Zr3Rh4As4 (Pm, No. 6) by r2SCAN → Zr 4d contribution to N(EF) in states per eV per Zr atom 0.80, Rh 4d contribution to N(EF) in states per eV per Rh atom 0.73, As 4s contribution to N(EF) in states per eV per As atom 0.023, As 4p contribution to N(EF) in states per eV per As atom 0.31
LaCoIn2 (Cmcm, No. 63) by r2SCAN → La 5d contribution to N(EF) in states per eV per La atom 0.37, La 4f contribution to N(EF) in states per eV per La atom 0.040, Co 3d contribution to N(EF) in states per eV per Co atom 0.44, In 5s contribution to N(EF) in states per eV per In atom 0.050, In 5p contribution to N(EF) in states per eV per In atom 0.19
V2CoPt (P4/mmm) by r2SCAN → V 3d contribution to N(EF) in states per eV per V atom 1.14, Co 3d contribution to N(EF) in states per eV per Co atom 0.46, Pt 5d contribution to N(EF) in states per eV per Pt atom 0.18
Mg2Ir5InB2 (P4/mbm) by r2SCAN → Ir 5d contribution to N(EF) in states per eV per Ir atom 0.29, In 5s contribution to N(EF) in states per eV per In atom 0.014, In 5p contribution to N(EF) in states per eV per In atom 0.20, B 2p contribution to N(EF) in states per eV per B atom 0.16
CoZn15 (P-6m2, No. 187) by r2SCAN → Co 3d contribution to N(EF) in states per eV per Co atom 1.11, Zn 3d contribution to N(EF) in states per eV per Zn atom 0.005
Ba2Au3InGe4 (P-4m2) by r2SCAN → Ba 5d contribution to N(EF) in states per eV per Ba atom 0.31, Au 5d contribution to N(EF) in states per eV per Au atom 0.12, In 5s contribution to N(EF) in states per eV per In atom 0.066, In 5p contribution to N(EF) in states per eV per In atom 0.15, Ge 4s contribution to N(EF) in states per eV per Ge atom 0.036, Ge 4p contribution to N(EF) in states per eV per Ge atom 0.43
Ca2Ir2In (C2/c, No. 15) by r2SCAN → Ca 3d contribution to N(EF) in states per eV per Ca atom 0.18, Ir 5d contribution to N(EF) in states per eV per Ir atom 0.79, In 5s contribution to N(EF) in states per eV per In atom 0.046, In 5p contribution to N(EF) in states per eV per In atom 0.50
La2PdCu3Zn4 (P-4m2, No. 115) by r2SCAN → La 5d contribution to N(EF) in states per eV per La atom 1.46, La 4f contribution to N(EF) in states per eV per La atom 0.11, Pd 4d contribution to N(EF) in states per eV per Pd atom 0.16, Cu 3d contribution to N(EF) in states per eV per Cu atom 0.084, Zn 3d contribution to N(EF) in states per eV per Zn atom 0.010
Sc7Ir2Te2 (Imm2, No. 44) by r2SCAN → Sc 3d contribution to N(EF) in states per eV per Sc atom 0.68, Ir 5d contribution to N(EF) in states per eV per Ir atom 0.17, Te 5s contribution to N(EF) in states per eV per Te atom 0.006, Te 5p contribution to N(EF) in states per eV per Te atom 0.030
SrMgRh (P4/nmm, No. 129) by r2SCAN → Sr 4d contribution to N(EF) in states per eV per Sr atom 0.60, Rh 4d contribution to N(EF) in states per eV per Rh atom 0.47
Ba2Rh2Ir3B4 (Fmmm, No. 69) by r2SCAN → Ba 5d contribution to N(EF) in states per eV per Ba atom 0.18, Rh 4d contribution to N(EF) in states per eV per Rh atom 0.41, Ir 5d contribution to N(EF) in states per eV per Ir atom 0.27, B 2p contribution to N(EF) in states per eV per B atom 0.29
Sc4CoNi2Cu (R-3m) by r2SCAN → Sc 3d contribution to N(EF) in states per eV per Sc atom 0.45, Co 3d contribution to N(EF) in states per eV per Co atom 0.24, Ni 3d contribution to N(EF) in states per eV per Ni atom 0.33, Cu 3d contribution to N(EF) in states per eV per Cu atom 0.11
Hf4NiIr (I422) by r2SCAN → Hf 5d contribution to N(EF) in states per eV per Hf atom 1.36, Ni 3d contribution to N(EF) in states per eV per Ni atom 0.66, Ir 5d contribution to N(EF) in states per eV per Ir atom 0.50
Sr2CuF8 (C2/m, No. 12) by r2SCAN → Sr 4d contribution to N(EF) in states per eV per Sr atom 0.002, Cu 3d contribution to N(EF) in states per eV per Cu atom 0.40, F 2p contribution to N(EF) in states per eV per F atom 0.088
Ba2Zn5In (Cmcm, No. 63) by r2SCAN → Ba 5d contribution to N(EF) in states per eV per Ba atom 1.28, Zn 3d contribution to N(EF) in states per eV per Zn atom 0.008, In 5s contribution to N(EF) in states per eV per In atom 0.038, In 5p contribution to N(EF) in states per eV per In atom 1.15
Sb2Se (P-3m1, No. 164) by r²SCAN+rVV10 → Sb 5s contribution to N(EF) in states per eV per Sb atom 0.006, Sb 5p contribution to N(EF) in states per eV per Sb atom 0.048, Se 4p contribution to N(EF) in states per eV per Se atom 0.015